First-principles data

| compound | case | theory | remark | reaction energy (each species adsorbed separately) [eV] |
|---|---|---|---|---|
| CH3C(CH2)NCCH3* → CH3CNC(CH2)CH2* + H*, Al/Cu-terminated θ-CuAl2(101) | - | r2SCAN+rVV10//rev-vdW-DF2 | not checked against measurements | 0.05 |
| splitting of surface-bound N2H4 into 2 surface-bound NH2 fragments on the (111) face of iridium already carrying 2.9 CH2CHCH2 per square nanometer | surface cell area 1.03 nm² | RPBE//rev-vdW-DF2 | not checked against measurements | -1.02 |